Computed values

compound	system	method	remark	out-of-plane IR intensity per cell [km/mol]
otherwise hydrogen-covered silicon (110) face	band of the antisymmetric deformation of SiH3 bonded to Si (2 modes per cell) at the reacting site after the step Si2H6(g) → Si2H5* + H* (at two bonded surface atoms (bare Si and bare Si)), 1.3 nm² per periodic cell	r2SCAN+rVV10	not checked against measurements; this method's intensities are noisy on Si and Ge, and weak ones by twofold or more; the product may have lower forms	54